Computed values

RPBE//rev-vdW-DF2 run on the reaction AlH2Br* → AlHBr* + H* on W(110) finished: Ea from the adsorbed reactant = 0.03 eV, ETS relative to the gas-phase reactant = -2.88 eV
DFT (r2SCAN) run on alpha-quartz SiO2, B–B complex (B_Si–B_Si), charge -1, C1 symmetry, local vibrational mode: the 2nd highest of 3, shared by the defect's B and B, in a phonon gap (remark: its lab check passed, but had no case like this; may lie within the host's longitudinal optical band) finished: harmonic vibrational frequency = 910 cm-1, harmonic vibrational wavenumber after ¹¹B → ¹⁰B substitution at both B sites of the defect = 933 cm-1